| formula | symmetry | functional | orientationally averaged coefficient of linear thermal expansion αL at 300 K from fully quasiharmonic r²SCAN calculations [ppm/°C] | proportion of the positive part of the thermal expansion coefficient α at 300 K cancelled by phonons with Grüneisen parameter γ < 0, from the r2SCAN functional [%] | measured |
|---|---|---|---|---|---|
| rhombohedral Zn2SiO4 | R-3 | r²SCAN | 0.5 | 83 | linear thermal expansion coefficient 3 10⁻⁶/K (willemite) |
| monoclinic PdGeO4 | P2/m | r²SCAN | 6.5 | 0.00 | - |